Computed values

Crystal	Symmetry	System	Functional	Remark	Result
tetragonal La2TiNbGe2	P-4m2	-	PBEsol	-	lowest Γ-point phonon frequency excluding acoustic modes (imaginary reported as negative) 74.59 cm^-1
trigonal Mg3Zn3S4Te2	P3m1	-	r2SCAN	-	lowest Γ-point phonon frequency excluding acoustic modes (imaginary reported as negative) 26.78 cm^-1
CuAl2-type AgIn2	-	P = 1 GPa	HSE06	-	lowest Γ-point phonon frequency excluding acoustic modes (imaginary reported as negative) 53.99 cm^-1
tetragonal tungsten trioxide	P4/ncc	under uniaxial strain of +3% in the [110] direction	PBEsol	-	lowest Γ-point phonon frequency excluding acoustic modes (imaginary reported as negative) -270.6 cm^-1
rhombohedral ordered Hg0.8Cd0.2Se0.2Te0.8	R3m	-	Stillinger-Weber (force field)	-	lowest Γ-point phonon frequency excluding acoustic modes (imaginary reported as negative) 23.51 cm^-1
tetragonal La2FeAlO6	I4/m	-	PBEsol	not the ground state	lowest Γ-point phonon frequency excluding acoustic modes (imaginary reported as negative) -72.20 cm^-1
hexagonal CsScS2	P6_3/mmc	under uniaxial strain of -3% in the [1-100] direction	MACE-MPA-0+D3(BJ) (machine-learned potential)	-	lowest Γ-point phonon frequency excluding acoustic modes (imaginary reported as negative) 52.14 cm^-1
AlGaSe5	I-4	at 0.5 GPa	r2SCAN	-	lowest Γ-point phonon frequency excluding acoustic modes (imaginary reported as negative) 92.61 cm^-1; relative permittivity εr (electronic contribution, averaged over directions) 8.866; orientationally averaged refractive index in the long-wavelength limit 2.978; Δn (ne − no) -0.660
monoclinic La4N2S3	C2/c	+3% strain along the [010] axis, no transverse cell relaxation	PBEsol	-	lowest Γ-point phonon frequency excluding acoustic modes (imaginary reported as negative) 68.47 cm^-1; relative permittivity εr (electronic contribution, averaged over directions) 7.161; orientationally averaged refractive index in the long-wavelength limit 2.676
Sr6AlFeO2	Fm-3m	-1% uniaxial strain along [111]	MACE-MPA-0 (machine-learned potential)	-	lowest Γ-point phonon frequency excluding acoustic modes (imaginary reported as negative) -33.76 cm^-1
tetragonal Sc2GaN3	I4/mmm	-	PBEsol	-	lowest Γ-point phonon frequency excluding acoustic modes (imaginary reported as negative) 61.25 cm^-1
rhombohedral sodium lanthanum titanate	R3	-	PBEsol	-	lowest Γ-point phonon frequency excluding acoustic modes (imaginary reported as negative) 33.41 cm^-1; relative permittivity εr (electronic contribution, averaged over directions) 6.340; orientationally averaged refractive index in the long-wavelength limit 2.518; Δn (ne − no) -0.058